Calculated properties

compound & system & functional & remark & result \\
\hline
[CuBr(H₂O)₃](aq) + Br⁻(aq) ⇌ [CuBr₂]⁻(aq) + 3 H₂O & - & DLPNO-CCSD(T)/CBS//B3LYP-D4 plus ωB97M-V/SMD solvation with no outer waters & the same calculation in ωB97M-V/SMD missed its lab check; the method's mean absolute error on like measurements is 9.5 log units & log stability constant (log₁₀ K) at 25 °C 15.9 \\
complexation equilibrium Au(C₂H₃N₃)(H₂O)⁺ + C₂H₃N₃ = Au(C₂H₃N₃)₂⁺ + H₂O in aqueous medium & ligand, in any protonation state: 1,2,4-triazole & PBE0-D3(BJ)/SMD//B3LYP-D4 with no outer waters & the same calculation in ωB97M-V/SMD missed its lab check; the method's mean absolute error on like measurements is 10.0 log units & log stability constant (log₁₀ K) at 25 °C 9.2 \\
Pb(H₂O)₆²⁺ + Br⁻ = PbBr(H₂O)₄⁺ + 2 H₂O (aqueous) & - & ωB97M-V/SMD//B3LYP-D4 with no outer waters & this method missed its lab check; the method's mean absolute error on like measurements is 9.3 log units & log stability constant (log₁₀ K) at 25 °C 7.5; ΔrG° at 25 °C -42.9 kJ mol⁻¹ \\
[Rh(H₂O)₆]³⁺(aq) + C₂O₄²⁻(aq) ⇌ [Rh(C₂O₄)(H₂O)₄]⁺(aq) + 2 H₂O & ligand, in any protonation state: oxalate & DLPNO-CCSD(T)/CBS//B3LYP-D4 plus ωB97M-V/SMD solvation with no outer waters & the same calculation in ωB97M-V/SMD missed its lab check; the method's mean absolute error on like measurements is 9.5 log units & log stability constant (log₁₀ K) at 25 °C 33.3 \\
complexation equilibrium [Co(H₂O)₆]²⁺ + C₆H₈N₃O₂⁻ ⇌ [Co(C₆H₈N₃O₂)(H₂O)₃]⁺ + 3 H₂O in water & ligand, in any protonation state: L-histidinate & ωB97M-V/SMD//B3LYP-D4 with 12 explicit outer waters & this method missed its lab check; the method's mean absolute error on like measurements is 2.5 log units & log stability constant (log₁₀ K) at 25 °C 12.0; ΔrG° at 25 °C -68.6 kJ mol⁻¹ \\
aqueous-phase process [Co(H₂O)₆]³⁺ + C₁₀H₁₂N₂O₈⁴⁻ → [Co(C₁₀H₁₂N₂O₈)]⁻ + 6 H₂O & ligand, in any protonation state: ethylenediaminetetraacetate & ωB97M-V/SMD//B3LYP-D4 with 12 explicit outer waters & this method missed its lab check; the method's mean absolute error on like measurements is 2.5 log units & log stability constant (log₁₀ K) at 25 °C 53.4; ΔrG° at 25 °C -304.8 kJ mol⁻¹ \\
binding of Cl⁻ to [RhCl₃(H₂O)₃] in water to give [RhCl₄(H₂O)₂]⁻ and H₂O & - & r2SCAN-D4/SMD//B3LYP-D4 with 12 explicit outer waters & the same calculation in ωB97M-V/SMD missed its lab check; the method's mean absolute error on like measurements is 2.9 log units & log stability constant (log₁₀ K) at 25 °C -3.4 \\
the aqueous equilibrium [Ir(H2O)6]³⁺ + C2H7NO ⇌ [Ir(C2H7NO)(H2O)4]³⁺ + 2 H2O & ligand, in any protonation state: ethanolamine & ωB97M-V/SMD//B3LYP-D4 with no outer waters & this method missed its lab check; the method's mean absolute error on like measurements is 9.3 log units & log stability constant (log₁₀ K) at 25 °C 18.4; ΔrG° at 25 °C -105.0 kJ mol⁻¹ \\
Br⁻ binding to [CuBr(H₂O)₄]⁺ in water (giving [CuBr₂(H₂O)₃] + H₂O) & - & ωB97M-V/C-PCM//B3LYP-D4 with no outer waters & the same calculation in ωB97M-V/SMD missed its lab check & log stability constant (log₁₀ K) at 25 °C 5.6 \\
Br⁻ binding to [Au(H₂O)₂]⁺ in water (giving [AuBr(H₂O)] + H₂O) & - & PBE0-D3(BJ)/SMD//B3LYP-D4 with 12 explicit outer waters & the same calculation in ωB97M-V/SMD missed its lab check; the method's mean absolute error on like measurements is 3.3 log units & log stability constant (log₁₀ K) at 25 °C 10.4 \\
the aqueous equilibrium [Cr(C3H4N2)(H2O)5]³⁺ + C3H4N2 ⇌ [Cr(C3H4N2)2(H2O)4]³⁺ + H2O & ligand, in any protonation state: imidazole & PBE0-D3(BJ)/SMD//B3LYP-D4 with no outer waters & the same calculation in ωB97M-V/SMD missed its lab check; the method's mean absolute error on like measurements is 10.0 log units & log stability constant (log₁₀ K) at 25 °C 7.5 \\